DFT results

Compound, Space group, System, Functional, Remark, Result
bare Ru(0001), -, "C atom (in C10H24N3W; bonded to 3 H and N; one of 2 alike) of reacted W(NtBu)2(NMe2)2 (split into C10H24N3W (on Ru) and C2H6N (on Ru)), coverage 0.63 per nm²", RPBE ΔSCF on r²SCAN+rVV10 geometries, not checked against measurements; other products may be lower, "core-level C 1s binding-energy shift (relative to C bonded to 3 H and N in gaseous W(NtBu)2(NMe2)2, after adding the adsorbate-free surface's work function) -0.43 eV"
quartz (silica), P3221, "Al-Ge pair (Al_Si–Ge_Si), charge 0, spin 1/2, about C1 symmetry, nucleus: Ge with 4 O at 1.71 to 1.80 Å, part of the defect, 1.8 Å from the atom with the most spin", DD-PBE0 on HSE06 geometries, "HSE06, which gave the structure, may spread the hole too far", e²qQ/h of ⁷³Ge -38.4 MHz; N↑ − N↓ in the atom's Voronoi cell -0.009 electrons
face-centered cubic gold, -, vacancy (V_Au), DFT (PBEsol), this method missed its lab check, "hydrostatic strain-induced shift in formation energy at ΔV/V = -1.5% -117 meV; hydrostatic strain-induced shift in formation energy at ΔV/V = +1.5% 103 meV; formation energy shift under -2% in-plane biaxial strain on (111) -117 meV; formation energy shift under +2% in-plane biaxial strain on (111) 76 meV; ΔE^f (σ ∥ [100], ε = -1%) -4 meV; ΔE^f (σ ∥ [100], ε = +1%) 5 meV"
electron-impact fragmentation of AcOH gas into the positive ion CH3CO⁺ and the negative ion OH⁻, -, parent molecule: acetic acid, B2GP-PLYP-D3(BJ)//ωB97X-D3(BJ), not checked against measurements, thermochemical threshold E_th(0 K) 9.75 eV
sapphire (alumina), -, "C-F pair (C_Al–F_O), charge +2, atom: C with 3 O at 1.30 to 1.31 Å, part of the defect", r²SCAN ΔSCF, "such values missed their lab check; less sure, as charge may have moved towards the hole", C 1s core-level binding energy shift relative to substitutional C on the Al site in charge state +1 0.37 eV; core-hole screening contribution to the C 1s binding-energy shift with respect to substitutional C_Al with charge +1 0.04 eV
a-Si3N4 slab terminated by NH2 (4.3 nm⁻²) and NH (4.3 nm⁻²), -, "tetrakis(dimethylamido)molybdenum adsorbed on a full inhibitor layer of acetic acid (bound by AcOH + NH2* → C2H3O2* + NH3; 4.3 per nm²), less one molecule per cell,, 1.16 nm² supercell", r²SCAN+rVV10, not checked against measurements; one patch of a glass that a learned potential made; the slab has a lower form, "adsorption energy for molecular (undissociated) adsorption, negative if favorable -0.81 eV"
wurtzite AlN with Ca on 8.33% of the cation sites and Hf on 8.33% of the cation sites, -, "(0001) film at -1% biaxial strain, one quasi-random Al40Ca4Hf4N48 cell, single domain", r²SCAN+rVV10, this method missed its lab check, "effective thin-film piezoelectric coefficient d33,f (substrate-clamped, along the surface normal) 4.75 pm/V"
Al3Sc, Pm-3m, "H trapped at a vacancy of Al, H next to 1 Al and 2 Sc", r2SCAN meta-GGA, "rough, from a coarse k-mesh", relaxation volume -0.9 Å^3
"C–Hg pair (neutral atoms, isolated)", -, "lowest electronic state found, relative to the separated-atom limit", scalar-relativistic ωB97M-V, not checked against measurements, interaction potential at an internuclear distance of 0.2 Å 7571.6 eV; interaction potential at an internuclear distance of 0.25 Å 4687.7 eV; interaction potential at an internuclear distance of 0.3 Å 3074.3 eV; interaction potential at an internuclear distance of 0.35 Å 2077.8 eV; interaction potential at an internuclear distance of 0.4 Å 1450.4 eV; interaction potential at an internuclear distance of 0.45 Å 1045.4 eV
bixbyite indium oxide, -, "Fe-for-In substitution (Fe_In), S6-symmetric In site, charge +2, 3 unpaired electrons, no free-carrier scattering, 1e20 defects/cm³", HSE06 (partly with r²SCAN force constants) + T-matrix and Boltzmann transport, the same calculation in r2SCAN missed its lab check on dopants that give free carriers; the defect's scattering is probably a little low; leaves out scattering by the defect's spin or reorientation; the change in the bonds probably reaches beyond the atoms calculated, "avg. phonon-defect scattering rate (ΔIFC only, f = 0.5 THz) 0.037 ns⁻¹; avg. phonon-defect scattering rate (ΔIFC only, f = 1 THz) 0.51 ns⁻¹; avg. phonon-defect scattering rate (ΔIFC only, f = 1.5 THz) 2.3 ns⁻¹; avg. phonon-defect scattering rate (ΔIFC only, f = 2 THz) 6.7 ns⁻¹; avg. phonon-defect scattering rate (ΔIFC only, f = 3 THz) 49 ns⁻¹; avg. phonon-defect scattering rate (ΔIFC only, f = 4 THz) 89 ns⁻¹"
Al2O3/GaN(0001), -, N atom (bonded to 4 Ga at 1.94 to 1.97 Å; 1.5 Å into the GaN from the interface at the Ga face (0001) of GaN) in a stack, HSE06 ΔSCF, atoms' shifts narrowly missed their lab check; one small model of the interface; the glass has partly ordered, N 1s core-level shift with respect to the mean binding energy in the GaN interior 0.03 eV
SiO2/Si(110), -, Si atom (bonded to 1 O at 1.68 Å and 3 Si at 2.30 to 2.33 Å; 3.9 Å from the defect's centre; 1.1 Å into the Si from the interface) at a Si vacancy (charge -1; spin moment 1 μB; 1.0 Å into the Si from the interface) in a stack, r²SCAN ΔSCF on HSE06 geometries, atoms' shifts narrowly missed their lab check; one small model of the interface; the mean of any spin-split line; the frozen core made Si's shifts 12% too large in test molecules, Si 2p core-level binding-energy shift ΔE_B from the average peak position inside the pristine silicon 0.19 eV
InGaZnO4 (amorphous), -, "O atom (bonded to 3 In and 1 Zn at 1.93 to 2.18 Å), quenched structure 8, no defects", r2SCAN meta-GGA, such values missed their lab check; a learned potential made the glass, ¹⁷O NMR quadrupolar coupling parameter C_Q 1.49 MHz; η (EFG) 0.55
clean p(2×2)-reconstructed Si(100) surface with asymmetric (buckled) dimers after uptake of 3.4 Cl atoms/nm², -, "reaction 1/2 Cl2(g) → Cl(surface), 1.18 nm² surface cell", HSE06//r²SCAN+rVV10, r2SCAN+rVV10 missed its lab check on metals, mean reaction energy between zero coverage and this coverage -2.66 eV; mean energy change of the reaction on going from 1.7 nm⁻² to this coverage -2.65 eV
"monoclinic ZrO2(-111), hydroxylated (4.5 bridging OH per nm²)", -, "Hf(NO3)4 adsorbed, 1.33 nm² supercell", transition-state theory on rev-vdW-DF2//r²SCAN+rVV10, not checked against measurements; includes a rearrangement of the surface; the adsorbed molecule has a nearly broken bond, Arrhenius activation energy for molecular desorption (250 °C) 3.02 eV; decadic logarithm of the molecular desorption rate constant in s⁻¹ at 150 °C -16.1; decadic logarithm of the molecular desorption rate constant in s⁻¹ at 250 °C -9.2; decadic logarithm of the molecular desorption rate constant in s⁻¹ at 350 °C -4.6; decadic logarithm of the molecular desorption rate constant in s⁻¹ at 450 °C -1.2
Cl substituting for Ti at the coincidence interface of C54 TiSi2(001) with Ti-terminated TiN(111), -, "most stable site, one solute atom per 1.38 nm², matched at 7:19 surface cells, rotated by 4.2°, TiN strained by -3.1% and -3.6%, with a the shortest axis and c the longest", r2SCAN meta-GGA, "an idealized interface, with no sites tried inside the TiN; the host has moments that may be an artifact; the interface was relaxed in a higher electronic state", "nearest Ti neighbour distance from the Cl solute 2.28 Å; nearest Si neighbour distance from the Cl solute 2.85 Å; QTAIM charge of the Cl solute -0.83 e; atomic magnetic moment of the Cl solute, Hirshfeld partitioning 0.00 Bohr magnetons; V_Vor(Cl solute) 17.9 Å^3"
unmodified tungsten (110), -, "ordered monolayer of the alcohol C4H10O (R-OH → RO* + ½ H2, R = butyl), molecular coverage 4.04 nm⁻², 2 per periodic cell", rev-vdW-DF2, this kind of calculation missed its lab check; such changes were mostly too negative, Φ_coated − Φ_uncoated -2.20 eV
NiCl2(10-14) surface, -, "reaction Ni(dmae)* + Cl* → Ni vacancy + NiCl(dmae)(g) (dmae = 2-dimethylaminoethoxide) at a top Ni atom (originally bonded to 5 Cl), 1.44 nm² surface cell", rev-vdW-DF2//r²SCAN+rVV10, not checked against measurements, desorption energy of the volatile etch product 3.04 eV
YCl2(OH2) + Cl channel of gas-phase YCl3(OH2) dissociation, -, -, r²SCAN-D4//ωB97X-D3(BJ), not checked against measurements, BDE(0 K) 5.56 eV
sodium adatom on free-standing monolayer hexagonal BN, -, -, r²SCAN+rVV10 + SOC, the conduction band edge is a weakly bound state; such values missed their lab check, E_c − ε(0/+) 2.91 eV
a (110) superlattice of perovskite SrTiO3 and SrZrO3, -, "1 and 1 cation planes in turn, stress-free, space group P21, pseudocubic axes a ≤ b, single domain at 0 K and fixed strain", DFT-LDA, "the same calculation in r2SCAN+rVV10 missed its lab check; the cell is polar, so this may be a frozen ferroelectric's response; omits the quantum motion that keeps real SrTiO3 non-polar", lowest principal value of the static dielectric constant κ 26.2; middle principal value of the diagonalised static permittivity tensor 42.5; largest principal component of the total (electronic + ionic) static dielectric tensor 55.7
amorphous indium gallium zinc oxide with an atomic ratio of In:Ga:Zn = 4:2:3, -, "O atom (bonded to 1 In, 1 Ga and 1 Zn; 3.58 Å from the defect) at an O vacancy (charge 0; the missing O was bonded to 2 In and 2 Zn; nearest metals In at 1.7 Å, In at 2.2 Å, Zn at 2.2 Å, Zn at 2.6 Å and In at 3.4 Å)", LAK on r²SCAN geometries, such values missed their lab check; a learned potential made the glass, ¹⁷O NMR quadrupolar coupling parameter C_Q 4.60 MHz
LuAg2, I4/mmm, r2SCAN-relaxed structure, r²SCAN + SOC + Boltzmann transport with a constant mean free path, the same calculation in r2SCAN missed its lab check, "ordinary R_H (B ∥ a, B → 0, 295 K) -2.97 ×10⁻¹⁰ m³/C; ordinary weak-field Hall coefficient at 295 K with the field along the c axis (negative for electron-like carriers) 3.16 ×10⁻¹⁰ m³/C; direction-averaged ordinary low-field Hall coefficient R_H at 295 K (negative for electrons) -0.926 ×10⁻¹⁰ m³/C"
"missing O atom near the interface of amorphous SiO2 with amorphous InGaZnO4, atomistic model 2", -, "0.5 Å into the amorphous InGaZnO4 from interface 2, total charge 0, reaction: among the atoms of the O vacancy + H2, a step that breaks In-Si, Zn-O and H-H and forms In-O, In-O, In-O, In-H, Zn-O, Zn-O and Si-H", r²SCAN + transition-state theory with a kT/h prefactor, one path at one site in one model; a more direct path may be much lower; not checked against measurements, log10 of the forward rate constant (s⁻¹) from the ZPE-corrected barrier at 125 °C -1.2; log10 of the forward rate constant (s⁻¹) from the ZPE-corrected barrier at 400 °C 4.8; log10(k_rev/s⁻¹) with zero-point energy correction at 125 °C -13.6; log10(k_rev/s⁻¹) with zero-point energy correction at 400 °C -2.5
amorphous indium gallium zinc oxide with an atomic ratio of In:Ga:Zn = 2:1:2, -, "In atom (with a share of the trapped electrons; neighbours O at 2.16, 2.24, 2.24, 2.29 and 2.43 Å; nearest metal Zn at 2.66 Å; 2.57 Å from the defect) at interstitial H (charge -1; as a hydroxyl; nearest metals Zn at 2.5 Å, In at 2.6 Å, Ga at 2.6 Å, Zn at 2.6 Å and Zn at 2.7 Å)", LAK on r²SCAN geometries, "such values missed their lab check, which had only other elements; a learned potential made the glass; it may ionize in a larger cell; metals trap two of the electrons, and in HSE06 such forms are almost never as stable as charge +1; the sign means little, as η is near 1", QCC C_Q for In-115 -265 MHz; η (EFG) 0.87
zincblende Ge0.5Si0.5, F-43m, Cu-for-Si substitution (Cu_Si), HSE06 hybrid DFT, -, "closest copper–germanium distance, charge state +1 2.35 Å; off-centre displacement of the Cu atom at charge +1 0.12 Å; closest copper–germanium distance, charge state 0 2.31 Å; off-centre displacement of the Cu atom at charge 0 0.06 Å; closest copper–germanium distance, charge state -1 2.29 Å; off-centre displacement of the Cu atom at charge -1 0.02 Å"
CaPtSn, Pnma, "r2SCAN structure, axes b < a < c", LAK + Boltzmann transport with a constant mean free path, the same calculation in r2SCAN missed its lab check; the mean Hall coefficient's sign depends on the scattering that is assumed, "ordinary R_H (B ∥ a, B → 0, 295 K) 2.47 ×10⁻¹⁰ m³/C; low-field Hall coefficient R_0 for H ∥ b at T = 295 K -2.56 ×10⁻¹⁰ m³/C; ordinary weak-field Hall coefficient at 295 K with the field along the c axis (negative for electron-like carriers) -4.15 ×10⁻¹⁰ m³/C; direction-averaged ordinary low-field Hall coefficient R_H at 295 K (negative for electrons) -1.41 ×10⁻¹⁰ m³/C"
N2O adsorbed on Mo(110)-(2×1)-O with 0.5 ML O in threefold hollows, -, "coverage 0.89 per nm², reacted: split into N2 (on Mo) and O (on Mo), 1 N-O bond opened", r²SCAN+rVV10, not checked against measurements; other products may be lower, reactive adsorption energy relative to the gas-phase molecule (negative = exothermic) -4.60 eV
ligand-exchange reaction [Cu(NH2OH)(H2O)3]⁺ + NH2OH → [Cu(NH2OH)2(H2O)]⁺ + 2 H2O in aqueous solution, -, "ligand, in any protonation state: hydroxylamine", ωB97M-V/SMD//B3LYP-D4 with no outer waters, this method missed its lab check; the method's mean absolute error on like measurements is 8.1 log units, log10 of the association constant at 25 °C 4.7; standard Gibbs free energy of reaction at 25 °C -26.8 kJ/mol
gas-phase ion-pair formation e⁻ + GeHMeCl → GeHMe⁺ + Cl⁻ + e⁻, -, -, CCSD(T)//ωB97X-D3(BJ), not checked against measurements, thermochemical threshold E_th(0 K) 7.98 eV
a free-standing (100) film of 6 cation layers cut from monoclinic (P21/c) Hf0.5Zr0.5O2, -, "Hf and Zr in alternate planes, with 1 H2O taken up on each face per 27 Å² cell", one-shot HSE06 on r²SCAN+rVV10 orbitals and geometries, not checked against measurements; sensitive to the arrangement of H; the k-mesh can miss a band edge, mean ionization potential (IP) of the top and bottom surfaces 7.69 eV; average electron affinity (EA) of the top and bottom surfaces 2.09 eV; computed electronic band gap (counting any surface states) 5.6 eV
wurtzite zinc oxide, P63mc, "Pt-for-Zn substitution (Pt_Zn), charge +2, spin 1, about C3v symmetry, nucleus: Pt with 5 O at 2.00 to 2.03 Å, part of the defect and with the most spin", PBEsol on HSE06 geometries, "transition-metal guests' couplings missed their lab check; the ground state is unsure; much of the isotropic part may be the PAW potential's error; the orbital term is left out, and may be large", isotropic hyperfine interaction a_iso with platinum-195 -722 MHz